{"compound": "monoclinic HfZrO4(001) [ferroelectric hafnia (100)] with an orthorhombic TcP3(100) overlayer", "method": "r2SCAN+rVV10", "separation work [J m⁻²]": 0.899, "minimum distance across the interface d_min [Å]": 1.63, "interfacial dipole [eV]": 0.622}
{"compound": "Cu(001) on YTaO4(−111)", "method": "r2SCAN+rVV10 with HSE06 band edges", "n-type SBH [eV]": 1.57}